antiparallel bilayer of CdI2-type CaBr2 in AbC CbA stacking, site letters run upward through the stack, cations lowercase and anions uppercase by HSE06-D3(BJ) on r²SCAN+rVV10 geometries (remark: not checked against measurements; sensitive to the layer spacing, which this method didn't relax) → stacking energy with respect to AbC AcB 92.87 meV per unit cell
β-ZrF4(100) slab with one ZrF4 unit added, ligand transfer F* + AlCl(CH3)2 → CH3* + AlFCl(CH3), which hands CH3 to the added Zr atom (originally bonded to 6 F), surface area of 1.54 nm² per cell by RPBE//r²SCAN+rVV10 (remark: not checked against measurements) → reactant adsorption energy before reaction (negative means binding) -0.40 eV, ΔE (separated reactants → separated products, most stable surface structure found) 0.50 eV
WOF4 + H2S → W(OH)(SH)F4 (addition, gas phase) by ωB97M-V//ωB97X-D3(BJ) → transmission coefficient κ (Eckart tunneling, highest TS, 100 °C) 4.1, transmission coefficient κ (Eckart tunneling, highest TS, 200 °C) 2.3, transmission coefficient κ (Eckart tunneling, highest TS, 300 °C) 1.7, transmission coefficient κ (Eckart tunneling, highest TS, 400 °C) 1.5
a Ga vacancy near the interface of SiO2 on the polar faces of Al0.25Ga0.75N, 0.8 Å into the Al0.25Ga0.75N from interface 1, the metal face, (0001), of Al0.25Ga0.75N against SiO2, at a site bonded to 3 N + 1 O by HSE06 (remark: one site in one model) → spin-only total magnetic moment of the supercell, charge state 0 1 μB, shortest interatomic distance across the vacant site, O-N, for charge state q = 0 1.49 Å, highest Hirshfeld atomic spin density, on N, q = 0 0.76 μB
the reaction RhCl(CO)2* → RhCl(CO)* + CO* on Si-terminated MnP-type RhSi(011) (axes b < a < c) precovered with 20.2 Rh per nm², 1.58 nm² cell by rev-vdW-DF2 (remark: the surface itself rearranges) → TS Rh···C distance (bond cleavage) 2.52 Å, transition-state imaginary-mode wavenumber with immobile slab atoms, sign dropped 134 cm⁻¹, net adsorbate charge at the transition state from Bader analysis -0.72 e, ZPE correction to the forward barrier -0.01 eV
reaction Ir(EtCp)(chd)* → Ir(cyclo[C(CHCH3)CHCHCHCH])(chd)* + H* on Ir(111), chd: 1,3-cyclohexadiene by harmonic transition-state theory on r²SCAN+rVV10//rev-vdW-DF2 (remark: the same calculation in rev-vdW-DF2 missed its lab check on barriers; an adsorbate's ring lies on the surface, and has nearly left its metal) → log10 of the reverse reaction rate per site in s⁻¹ at unit coverages and 300 °C -19.7
amorphous multicomponent oxide with In, Ga and Zn cations in a mole ratio of 1:4:1, Ga atom (bonded to 4 O; 3.65 Å from the defect) at an O vacancy holding two H (charge +2; as one H on metal and a hydroxyl; the missing O was bonded to 1 In, 1 Ga and 1 Zn; nearest metals Ga at 2.1 Å, Zn at 2.2 Å, In at 2.7 Å, Ga at 2.8 Å and Zn at 3.1 Å) by HSE06 on r²SCAN geometries (remark: such values missed their lab check; a learned potential made the glass) → ⁷¹Ga C_Q -11.7 MHz
bare (0001) surface of α-Al2O3, N atom (in NH2; bonded to 2 H, and to Al of the surface) of the adsorbed product of the step NH3 → NH2* + H* (NH3 dissociates at a bond to H), surface coverage 0.73 nm⁻² by r²SCAN ΔSCF on r²SCAN+rVV10 geometries (remark: the product may have lower forms) → binding energy E_b of the nitrogen 1s level with respect to the vacuum level of the surface without adsorbates (calibrated to one measured line) 402.35 eV